Within HSE, C_O point defect close to the interface of amorphous SiO<sub>2</sub> on amorphous InGaZnO<sub>4</sub> (a-SiO<sub>2</sub> side of interface 1, d = 1.2 Å) (remark: one site in one model; includes a wider rearrangement of the stack; an unsure charge correction; this method missed its lab check) is found to have a transition level above valence band of amorphous InGaZnO4 (+4/+2) of 2.47 eV.

Within HSE, an O vacancy near the interface of amorphous Al2O3 on amorphous InGaZnO4 (2.0 Å into the amorphous Al2O3 from interface 1) (remark: one site in one model; one charge is only metastable; the defect moves or rebonds away from this site; a lower structure may be missing; this method missed its lab check) is found to have a transition level above valence band of amorphous InGaZnO4 (+2/+1) of 4.63 eV and a transition level above valence band of amorphous InGaZnO4 (+2/0) of 3.50 eV.